Simulation summary

Sr₂CoAl₂O₆ (C2/m) by r2SCAN => net magnetization 0.27 μB per atom
Co₄AgNi (P6̄m2) by HSE06 => net magnetization 1.56 μB per atom
D03 Mn₃Ge by HSE06 => net magnetization 1.77 μB per atom [measured: Mn3Ge (D0_22, I4/mmm): saturation moment per atom 0.23 μB (298 K, composition Mn3.4Ge)]
Na₂Cu₂CrTe₄ (C2/m) by HSE06 => net magnetization 0.32 μB per atom
C₆H₁₆CoN₁₀O₈ (P1̄), biaxially strained by +1.2% in the (001) plane by HSE06+D3 => net magnetization 0.07 μB per atom
Ce₂Li₂O₂TeS (Imma) by HSE06 => net magnetization 0.25 μB per atom
CrAsS4 (C2/m), started as C2 by TASK => net magnetization 0.50 μB per atom
UAl2 (Fd-3m), +3% uniaxial strain along [001] by HSE06 => net magnetization 1.08 μB per atom
FeIr₃ (Pm3̄m), -1.6% axial strain in the [001] direction by PBEsol => net magnetization 0.00 μB per atom
Sr₂CoPO₆ (Fm3̄m) by PBEsol+SOC => net magnetization 0.40 μB per atom
FeRuGa (Amm2) by r2SCAN => net magnetization 1.09 μB per atom
ZnNi5 (Cmmm), +3% uniaxial strain along [100] by r2SCAN => net magnetization 0.43 μB per atom
W₂MnPtNi₂ (P4mm) by PBEsol => net magnetization 0.00 μB per atom
Na2FeBr4 (Cmmm), spins up-up-down by HLE17 => net magnetization 0.19 μB per atom
Ba₂MnTeO₆ (P4/mmm) by HSE06 => net magnetization 0.42 μB per atom
CuCl2, sheet, -2.4% uniaxial strain in its plane, at right angles to a shortest lattice vector by r2SCAN (remark: doubtful) => net magnetization 0.33 μB per atom
GdInCl₆ (C2/c) by Hartree-Fock => net magnetization 0.88 μB per atom
FePt3 (I4/mmm), -0.75% biaxial strain in the (001) plane by PBEsol => net magnetization 0.94 μB per atom [measured: unstrained FePt3 (disordered, Fm-3m): saturation moment per atom 1 μB (disordered by plastic deformation, 24.9 at.% Fe)]
U₂Fe₃Al (P6₃/mmc) by optB86b-vdW (remark: doubtful) => net magnetization 0.24 μB per atom
UNi₂Al₃ (P6/mmm) by HISS (remark: not the ground state) => net magnetization 0.44 μB per atom
MnRuIr₄ (P2/m) by rev-vdW-DF2 => net magnetization 0.25 μB per atom
Cr₃Al₄ (I4/mmm), biaxially strained by -0.8% in the (001) plane by SCAN+rVV10 => net magnetization 0.29 μB per atom
CsScCuF6 (P312) by r2SCAN => net magnetization 0.11 μB per atom
Fe₁₂Co₃Ni (Pm3̄m) by revTPSS => net magnetization 2.31 μB per atom